First-principles data

Cr2O2BrCl, two-dimensional structure by HSEsol => largest spin moment on one atom 2.460 μB
BaPbCaWO6 (I-4, no. 82) by PBEsol (remark: doubtful: the cell and its end members may not have kept one structure) => energy of mixing from Ba2CaWO6 and Pb2CaWO6 in the I4/m structure 0.458 meV/atom
orthorhombic Bi2Se3 (Pnma), (100) surface, 17.5 Å film by PET-OMAD-S (machine-learned potential) => surface energy 0.13 J/m2
ordered Sn0.5Si0.125Ge0.375 (Pm, no. 6), neutral missing Sn atom (site 1 of 4), 32-atom cell, μ_i = μ_i(pure element) by r2SCAN (remark: doubtful: it includes the strain energy of another functional's geometry) => formation energy 2.99 eV